Crystal; Theory; Remark; Volume per cation [Å³]
bulk β (C2/m) Ga2O3; r²SCAN+rVV10; not checked against measurements; 26.29